DFT results

Ag₂Cu (P3̄m1), Li substituting for Ag (LiAg) (site 1 of 3), substituted fraction x = 1/24
functional: r2SCAN
substitution energy E_sub: -0.51 eV

SnSi₃CGe₃ (Pm), Bi substituting for Ge (BiGe) (site 3 of 6), substituted fraction x = 1/12
functional: BEEF-vdW
remark: doubtful: it includes the strain energy of another functional's geometry
substitution energy E_sub: 1.47 eV

SnSiTe₃ (P1̄), As substituting for Te (AsTe) (site 2 of 3), substituted fraction x = 1/18
functional: PBEsol
remark: doubtful
substitution energy E_sub: 0.83 eV

CuGeO₃, Cr substituting for Cu (CrCu) in a sheet, substituted fraction x = 1/6
functional: r2SCAN
substitution energy E_sub: -2.45 eV